reaction Co(CH3C(O)CHC(CH2)O)(acac)2* → Co(acac)2* + CH3C(O)CHC(CH2)O* on Co/Si-terminated CoSi(100), acac: acetylacetonate | harmonic transition-state theory on RPBE//rev-vdW-DF2 (remark: the barrier may be too low, as DFT didn't follow the whole path; the barrier may be far too high, as the path may not begin at the reactant's lowest pose) | log₁₀ of the forward rate constant kf (s⁻¹) at 200 °C 11.5 | log₁₀ of the forward rate constant kf (s⁻¹) at 300 °C 12.0 | log₁₀ of the forward rate constant kf (s⁻¹) at 400 °C 12.4 | 300 °C reverse rate constant per site at unit coverages, log10(k/s⁻¹) 3.1
m-hafnium(IV) oxide, interstitial Ti, charge +1, spin 1/2, about Ci symmetry, nucleus: O with 1 Ti at 2.05 Å and 3 Hf at 2.08 to 2.19 Å, 2.05 Å from the atom with the most spin, mean of 2 alike | r2SCAN on HSE06 geometries | ¹⁷O CQ 0.62 MHz | Voronoi atomic spin population ρ 0.019 electrons
splitting of surface-bound CH3NCH into surface-bound CH3NC and one hydrogen adatom on the (001) face of beta-Mo2N terminated by molybdenum and nitrogen | RPBE//rev-vdW-DF2 | forward activation barrier from the adsorbed reactant 0.49 eV
trinickel silicide (space group Pm-3m), 0.2 at% Si above stoichiometry | r2SCAN + dilute-defect thermodynamics (remark: this method missed its lab check on diffusion in compounds; uses lower magnetic states in which it wasn't relaxed) | effective activation energy for diffusion via the Si interstitial at 300 °C (formation + migration) 3.74 eV